Simulation summary

r²SCAN run on zinc-blende aluminum phosphide (No. 216), Si substitutional on Al (SiAl), q = +1 finished: onsite force constant Φ_ii of the silicon atom along any direction = 14.2 eV/Å²